BiVBr6, free-standing 2D crystal, +2% uniaxial strain along the shortest lattice vector by WC -> electron affinity 5.7 eV
BiSb5Se2Te7, free-standing 2D crystal by DFT (PBEsol) (remark: doubtful) -> electron affinity 4.5 eV
WSe2, sheet by vdW-DF2 -> electron affinity 4.2 eV
Bi2Te3, free-standing 2D crystal by LAK -> electron affinity 4.4 eV
Mo2SSe3, free-standing 2D crystal by PBE+rVV10L (remark: doubtful) -> electron affinity 3.7 eV
SnO, free-standing 2D crystal, +0.75% in-plane uniaxial strain perpendicular to the shortest lattice vector by DFT (PBE) -> electron affinity 2.3 eV
InGaSSe, free-standing 2D crystal by DFT (PBEsol) (remark: doubtful) -> electron affinity 4.0 eV
Sb2Te3, sheet by DFT (PBEsol) -> electron affinity 4.1 eV
HgSbSeS2, sheet by LAK -> electron affinity 4.6 eV
PbO, free-standing 2D crystal, -2.4% in-plane uniaxial strain perpendicular to the shortest lattice vector by DFT (r2SCAN) -> electron affinity 1.9 eV
GeSe, sheet by HSE06@PBE -> electron affinity 3.1 eV
WMoS4, sheet by hybrid DFT (HSE06) -> electron affinity 4.0 eV
WTe2, free-standing 2D crystal, -0.8% in-plane uniaxial strain perpendicular to the shortest lattice vector by DFT (PBEsol) -> electron affinity 3.5 eV
HfPtS2Te2, free-standing 2D crystal by DFT (r2SCAN) (remark: doubtful) -> electron affinity 4.5 eV
InSe, free-standing 2D crystal, +0.8% in-plane uniaxial strain perpendicular to the shortest lattice vector by DFT (PBEsol) -> electron affinity 4.4 eV